{"formula": "alpha-quartz SiO2", "sg": "P3221, trigonal", "case": "Si-site vacancy complexed with a S dopant on an O site, ground-state structure at each charge state q", "xc": "r2SCAN", "remark": "depends on the cell's size; not checked against measurements", "pressure coefficient of ε(+2/0) − E_V [meV/GPa]": -27, "pressure coefficient of the (+2/0) transition level relative to the conduction band, as depth below the CBM [meV/GPa]": 120}